Computed values

formula; system; theory; remark; result
bare (110)-oriented tungsten surface; ordered monolayer of the alkyne C12H5F17 (R-C≡CH → RCC* + ½ H2, R = 1H,1H,2H,2H-perfluorodecyl); r2SCAN+rVV10 on rev-vdW-DF2 geometries; this kind of calculation missed its lab check; surface coverage that minimizes the energy per molecule (out of 2.36, 2.83 and 3.54) 3.54 molecules/nm²
clean Cu2O(111) surface; ordered monolayer of the thiol C11H24OS (R-SH → RS* + H*, R = 11-hydroxyundecyl, H* on a surface anion); rev-vdW-DF2; "this kind of calculation missed its lab check; a non-stoichiometric surface may be more stable; at one density or more, the molecules pull a cation off the surface, and may etch it; at one density or more, includes a rearrangement of the surface"; preferred areal density based on per-molecule energy (3.23 versus 4.84) 4.84 molecules/nm²